DFT results

## Pr2InGe2 in P4/mbm, (201) surface
r2SCAN results
specific surface energy: 0.89 J m⁻²

## Nd2Sn2O7 in Fd-3m
HSE06 results
remark: 4f levels left out
calculated Eg (direct): 4.44 eV
experiment: band gap 3.5 eV (pyrochlore)

## Ag2HgGeTe3S in Cm, nickel atom occupying a silver lattice site (Ni(Ag))
the study of a defect (r2SCAN+rVV10, against HSE06's band edges) results
defect formation enthalpy at mid-gap EF under the growth conditions most favourable to the defect: 0.81 eV

## Ag8ZrTe6 in R-3
r2SCAN+rVV10 results
bulk modulus: 40 GPa

## AuBr in P4_2/ncm
DD-r2SCANH with spin-orbit coupling results
calculated band gap: 2.90 eV

## Li8Mg48Sc7GaO64 in I4/mmm
r2SCAN results
formation energy from the elements: -3.01 eV/atom

## Nd2Te in I4/mmm
r2SCAN+rVV10 results
modulus of rigidity (G): 31 GPa
modulus of elasticity: 80 GPa

## In2GeSe in I-42d
G0W0@r2SCAN results
calculated QP gap at the G0W0 level: 0.40 eV

## MgZnGe in P4/nmm
r2SCAN+rVV10 results
bulk modulus: 71 GPa

## GeAs2Se4 in R-3m, neutral As vacancy, As-rich
r2SCAN+rVV10 results
formation energy: 0.32 eV

## Ta3Cr3N in Fd-3m, (111) surface, spin-paired calculation
PBEsol results
specific surface energy: 3.00 J m⁻²

## Ta3Se4 in P6_3/m
r2SCAN+rVV10 results
relative area of the {0001} form in the equilibrium morphology: 0.0 %

## Er2(SeO3)3 in P-1
r2SCAN results
density: 5.69 g/cc
formation energy with respect to competing phases: -172 meV per atom

## CuCdGaS3 in Cm
r2SCAN+rVV10 results
formation energy from the elements: -0.71 eV/atom

## SrIn2Te2Se2 in Cccm
r2SCAN+rVV10 results
modulus of rigidity (G): 10 GPa
modulus of elasticity: 26 GPa

## LuAlO3 perovskite, (100) surface
r2SCAN+rVV10 results
remark: about 0.6 eV less on a face of like energy
semilocal EA: 0.35 eV
semi-local DFT ionization potential (IP): 7.15 eV